* Mo(110) (clean surface), reaction AlEt3 → C6H14Al* + H* (by C-H scission; AlEt3 = triethylaluminium) at a full inhibitor layer of aniline (bound by aniline → C6H6N* + ½ H2; 2.6 per nm²), supercell area of 1.54 nm²: r²SCAN+rVV10 q_Bader of the reacting Mo atom at the transition state 0.17 e, q_Bader of the reacting C atom at the transition state -0.03 e, q_Bader of the reacting H atom at the transition state -0.32 e
* monoclinic HfO2, Sr substitutional on Hf, defect charge of -2: r2SCAN mean QTAIM charge q(Hf) of 2 atoms 3.4 Å from the centre of the defect 2.63 e, mean QTAIM charge q(Hf) of 4 atoms 3.5 Å from the centre of the defect 2.64 e, atoms-in-molecules (AIM) charge of one oxygen atom 3.6 Å from the defect's center -1.29 e, atoms-in-molecules (AIM) charge of one oxygen atom 4.6 Å from the defect's center -1.35 e
* a-InGaZnO (In:Ga:Zn = 5:1:3), O atom (bonded to 2 In and 1 Ga; 2.63 Å from the defect) at an O vacancy (charge +2; the missing O was bonded to 4 In; nearest metals In at 2.2 Å, In at 2.4 Å, In at 2.4 Å, In at 2.4 Å and Zn at 3.6 Å): LAK on r²SCAN geometries (remark: such values missed their lab check; a learned potential made the glass) ¹⁷O quadrupole coupling constant (C_Q) 5.26 MHz
* the reaction Ta(NH2)Br5* → Ta(NH)Br5* + H* on N-terminated ε-TaN(10-11): harmonic transition-state theory on rev-vdW-DF2 (remark: this method missed its lab check on barriers; a lower path, on which other bonds change too, may exist; the barrier may be far too high, as the path may not begin at the reactant's lowest pose) decadic logarithm of the forward rate coefficient in s⁻¹ at 200 °C 5.3, decadic logarithm of the forward rate coefficient in s⁻¹ at 300 °C 6.4, decadic logarithm of the forward rate coefficient in s⁻¹ at 400 °C 7.2, log10 of the reverse reaction rate per site in s⁻¹ at unit coverages and 300 °C -6.8
* the reaction SiCl3F* → SiCl2F* + Cl* on Si-terminated IrSi(011) (axes b < a < c): RPBE//rev-vdW-DF2 ETS − E(gas-phase reactant) 1.35 eV
* NiAl in Pm-3m, free-standing 1.29 nm thick (100) film, 9 atomic layers, both faces Al-terminated, with 6.1 O atoms/nm² adsorbed in an ordered layer on the top face, 300 K, current along [011]: PBEsol on rescaled r²SCAN geometries (remark: not checked against measurements) ballistic conductance per unit width at E − EF = -0.2 eV 13.9 G₀/nm, ballistic conductance per unit width at E − EF = -0.1 eV 14.1 G₀/nm, ballistic conductance per unit width at E − EF = +0.1 eV 14.4 G₀/nm, ballistic conductance per unit width at E − EF = +0.2 eV 14.8 G₀/nm
* 6-atom W cluster on a single sheet of h-BN, most stable configuration found, no reaction with the surface: rev-vdW-DF2 (remark: the same calculation in r2SCAN+rVV10 missed its lab check) energy per atom to break the cluster up completely into isolated adatoms on the surface 4.88 eV, adatom detachment energy (one atom, final state an isolated adatom) 6.40 eV, formation energy per atom with respect to bulk metal 3.50 eV, mean adsorption energy per atom relative to free atoms (positive = exothermic) 5.23 eV, energy to split into supported clusters of 4 and 2 atoms 7.76 eV, energy to split into supported clusters of 3 and 3 atoms 7.65 eV
* an extra Au atom in amorphous Pd78Cu6Si16, relaxed from the largest voids, mean over sites: PBEsol on r²SCAN geometries (remark: not checked against measurements; a learned potential made the glass; other atoms move most in some hops; some hops end in hardly any well) solution energy at the easiest hop's saddle against bulk Au 1.34 eV
* Al2NiSc in Cmcm: r²SCAN + SOC (remark: not checked against measurements) resistivity–mean free path product for transport along a, constant-λ approximation 11.6 ×10⁻¹⁶ Ω m², ρλ along the b axis at constant λ 16.3 ×10⁻¹⁶ Ω m², product of bulk resistivity and electron mean free path for current along c, with constant mean free path 24.6 ×10⁻¹⁶ Ω m², product of bulk resistivity and electron mean free path, averaged over current directions, with constant mean free path 15.9 ×10⁻¹⁶ Ω m²
* InGaZnO4 quenched into the amorphous state at 270 K ps⁻¹, O atom (bonded to 1 In, 2 Ga and 1 Zn; 2.78 Å from the defect) at an O vacancy holding one H (charge +1; as H on metal; the missing O was bonded to 2 In and 1 Ga; nearest metals Ga at 1.9 Å, In at 2.1 Å, In at 2.5 Å, Ga at 3.5 Å and In at 3.5 Å): r2SCAN (remark: not checked against measurements; a learned potential made the glass; without the cell's charged background, about 0.2 eV higher per unit of positive charge; with the core hole its sign may differ) initial-state O 1s core-level binding energy shift relative to the O average in the defect-free film 0.34 eV, initial-state oxygen 1s core-electron binding energy minus that of the same atom without the defect 0.20 eV
* anatase TiO2 in I4_1/amd, C_i diffusion, path: the lowest for long-range travel, charge +4: HSE06 (remark: not checked against measurements) diffusion barrier 1.24 eV, volume of migration, defined as +∂Em/∂p 1.6 Å3, slope of migration energy vs. tensile biaxial strain in the (001) plane -55 meV/%, lower limit over orientations of the slope of hopping barrier versus tensile strain, uniaxial loading along [100] -33 meV/%, max. dE_m/dε over orientations (uniaxial stress ∥ [100], tensile ε > 0) -10 meV/%
* surface decomposition of CH3F* to CH3* + F* on the Al termination of RuAl(100): optB88-vdW//rev-vdW-DF2 (remark: not checked against measurements) reaction energy with each species adsorbed separately -2.87 eV